Simulation summary

[r²SCAN] Ru2UAc in R-3m: Im ε_inter at ħω = 3 eV = 20, Im ε_inter at ħω = 5 eV = 12